Simulation summary

cubic F₆MgMnTl₂ (Fm-3m, #225), sulfur at the fluorine position, 1/18 substitution; DD-RSH-CAM; theoretical E_gap (HOMO-LUMO): 0.000 eV; maximum local spin moment: 4.546 μ_B
ZnS (Cm), C substituting for S (site 4 of 5), 1 in 20; r²SCAN+D3(BJ)-ATM; substitution energy E_sub: 6.39 eV
tetragonal CHf₃N₄Zr₂ (I4mm, #107); PET-OMat-S (machine-learned potential); bulk modulus B0: 240 GPa
Au2AgZn4 (R-3m), (0001) surface, 13.8 Å film; GAM; surface formation energy: 0.54 J/m2
orthorhombic Hf₃Ni₂Ta (1 1 0) surface (Fmm2, #42), 8.8 Å thick film; r²SCAN+rVV10; theoretical E_gap: 0.00 eV
cubic Cu₇LaO₁₂ (Im-3, #204), neutral lanthanum-on-copper antisite (6-fold site), 40 atoms/cell; HSE06; near-Fermi-level density of states (DOS, window half-width ≈ 0.4 eV): 0.154 states/eV per atom
tetragonal N₃Nb₄, tungsten at the niobium position (5-fold site), 1/20 substitution; PBEsol; substitution energy E_sub: 1.85 eV
In4Al3P2As5 (Cm), neutral Al vacancy (next to 1 As and 3 P), 56-atom cell, from the pure elements; PBEsol; energy of formation: 3.29 eV